First-principles data

When GaAs:Si (F-43m, N_Si = 8.1×10²⁰ cm⁻³, 3.7% of As sites) (periodic array of neutral dopants, at the undoped r2SCAN lattice, no spin-orbit coupling) is calculated with LAK on r²SCAN geometries (remark: the same calculation in HSE06 missed its lab check), the calculated change in the band gap on doping (between the host-like band edges) is -0.053 eV.
We ran r²SCAN+rVV10 on a surface Ru atom (bonded to 2 H and 9 Ru, and to C of the adsorbate; level with the adsorbate-free surface's top heavy atom; one of 3 alike) beside intact adsorbed CH2 on Ru(0001) with one fcc-bound H atom per top-layer Ru atom (coverage 0.99 per nm²) (remark: a bond of the surface opens) and found that its bond length Ru-H is 1.91 Å, its shortest bond length Ru-Ru is 2.62 Å, its longest bond length Ru-Ru is 2.74 Å and its bond length Ru-C (to the adsorbate) is 2.32 Å.
We ran PBE0-D3(BJ)//ωB97X-D3(BJ) on the product complex of the gas-phase ligand exchange Ir(MeCp)(cod) + Al(CH3)3 → Ir(CH3)(cod) + Al(MeCp)(CH3)2 (singlet; cod: 1,5-cyclooctadiene) (remark: not checked against measurements) and found that its enthalpy at 298 K relative to the separated reactants is 3.5 kJ/mol.
We ran r²SCAN+rVV10 on the reaction [C2H5S]* + HfCp(NMe2)3 → NMe2* + [C2H5S]Hf(C5H5)(NMe2)2 (HfCp(NMe2)3 = (cyclopentadienyl)tris(dimethylamido)hafnium) at a full inhibitor layer of ethanethiol (bound by EtSH + OH* → C2H5S* + H2O; 3.3 per nm²), less one molecule per cell, on amorphous HfO2 with 6.7 OH/nm² (1.19 nm² cell) (remark: not checked against measurements; one patch of a glass that a learned potential made) and found that its reaction energy (from the separated reactants to the adsorbed products) is -0.92 eV.